First-principles data

Crystal; System; Functional; Remark; per-cell infrared absorption intensity for light polarized normal to the surface [km/mol]
hydroxylated α-cristobalite SiO2(101) (single silanols, 4.9 OH/nm²); "band of the bend of OH bonded to Si (mixed with the Si-O stretch of OH bonded to Si; the 2nd highest in wavenumber of 3 such; one mode per cell) at the reacting site after the step O-H* + SiPh(OMe)3 → O-SiPh(OMe)2* + MeOH, 1.6 nm² cell"; PBEsol; "not checked against measurements; another conformer than in r2SCAN+rVV10; the product may have lower forms"; 120